[r2SCAN+U+rVV10] MnWO4 (space group C2/c): average electron effective mass = 1.60 m_e
[r2SCAN+U] Sr3YCr2O8 (space group P1): average electron effective mass = 2.70 m_e
[r2SCAN+U] CaLaAgFeO6 (space group Pc): average electron effective mass = 2.30 m_e
[DFT (r2SCAN)] monoclinic alite (Ca3SiO5) (space group Cm): average electron effective mass = 0.53 m_e
[r2SCAN+rVV10] K2ErYTe4 (space group P2/m): average electron effective mass = 0.52 m_e
[r2SCAN+rVV10] PrPdI (space group P-3m1): average electron effective mass = 2.30 m_e
[r2SCAN+rVV10] TlCoUSe3 (space group Cmcm): average electron effective mass = 3.10 m_e
[DFT (r2SCAN)] Na6MgS4 (space group P63mc): average electron effective mass = 0.32 m_e
[r2SCAN+U+rVV10] CsTl2MoCl8 (space group P2/m): average electron effective mass = 1.80 m_e
[DFT (r2SCAN)] K3CrRh2Se6 (space group C2/m): average electron effective mass = 0.58 m_e
[r2SCAN+rVV10] C14H8Mn2N2O10 (space group P21/c): average electron effective mass = 6.00 m_e
[r2SCAN+rVV10] IrBr2Cl6 (space group C2/c): average electron effective mass = 38.00 m_e
[DFT (r2SCAN)] HfZrCo2Sb2 (space group Pm): average electron effective mass = 1.40 m_e
[r2SCAN+rVV10] CoSI (space group C2/m): average electron effective mass = 0.84 m_e
[r2SCAN+rVV10] RbBaAsS4 (space group P21/m): average electron effective mass = 0.92 m_e
[r2SCAN+rVV10] Rb4AgBr5 (space group I4): average electron effective mass = 0.41 m_e
[r2SCAN+rVV10] K2Y2US6 (space group C2/m): average electron effective mass = 26.00 m_e
[r2SCAN+rVV10] CaAg6Cl8 (space group P-3): average electron effective mass = 0.34 m_e
[DFT (r2SCAN)] BiCuNiSe3 (space group P212121): average electron effective mass = 0.46 m_e
[r2SCAN+rVV10] K2PmScSe4 (space group P2/m): average electron effective mass = 0.71 m_e
[r2SCAN+rVV10] Rb3Bi2PuS6 (space group C2/m): average electron effective mass = 13.00 m_e
[DFT (r2SCAN)] TlAgNpS3 (space group Cmcm): average electron effective mass = 4.00 m_e
[r2SCAN+rVV10] BaSm2Te4 (space group Pnma): average electron effective mass = 0.46 m_e
[r2SCAN+rVV10] Rb2NaSrCl5 (space group Cmc21): average electron effective mass = 0.45 m_e